Simulation summary

Sn8Ge2S9Se in P1, neutral Ge-on-S antisite (site 7 of 9), 40-atom cell, from the pure elements by rMS-RPBEl (remark: doubtful: it includes the strain energy of another functional's geometry) => defect formation energy 1.4 eV
SnGeSeTe in #160, neutral Te-on-Sn antisite (TeSn), relative to the pure elements, supercell of 28 atoms by MACE-MPA-0 (machine-learned potential) => defect formation energy 1.2 eV
HfRuGa5 in #123, neutral C at an interstitial site (C_i), relative to the pure elements, supercell of 28 atoms by PET-MAD-S 1.6 (machine-learned potential) => defect formation energy 1.0 eV
OsCl4 in Cmmm, neutral Cl vacancy (2-fold site), 30-atom cell, Os-rich by PET-OMat-S+D3(BJ) (machine-learned potential) (remark: doubtful) => defect formation energy 2.1 eV
In3AlN4 in #31, neutral N vacancy defect (VN) (site 1 of 4), relative to the pure elements, supercell of 32 atoms by r2SCAN+D3(BJ)-ATM => defect formation energy 1.9 eV
AgCu2GaS4 in #31, neutral Ag-on-Ga antisite (AgGa), relative to the pure elements, supercell of 32 atoms by GGA-PBEsol => defect formation energy 2.4 eV
Hf2Ta3Mo3C8 in #1, neutral Ta-on-Hf antisite (TaHf) (site 1 of 2), relative to the pure elements, supercell of 32 atoms by PET-MAD-S 1.6 (machine-learned potential) => defect formation energy 0.8 eV
CdHgZnS3 in Pmm2, neutral Cd-on-Zn antisite (site 1 of 2), 24-atom cell, from the pure elements by PET-OMAD-S (machine-learned potential) => defect formation energy 0.4 eV
TiMo6Co in #12, neutral Co-on-Mo antisite (CoMo) (next to 2 Co, 10 Mo and 2 Ti), relative to the pure elements, supercell of 24 atoms by r²SCAN => defect formation energy 0.3 eV
HfZr2TiN4 in #156, neutral N vacancy defect (VN) (next to 2 N, 3 Ti and 3 Zr), relative to the pure elements, supercell of 32 atoms by r2SCAN-L (remark: doubtful: it includes the strain energy of another functional's geometry) => defect formation energy 3.2 eV
V2FeGa in #40, neutral vanadium vacancy defect (Va_V) (site 2 of 2), relative to the pure elements, supercell of 32 atoms by MACE-MPA-0 (machine-learned potential) => defect formation energy 1.7 eV
Ga3AlAs4 in R3m, neutral Ga vacancy (site 6 of 6), 48-atom cell, from the pure elements by DFT-LDA (remark: doubtful: it includes the strain energy of another functional's geometry) => defect formation energy 3.5 eV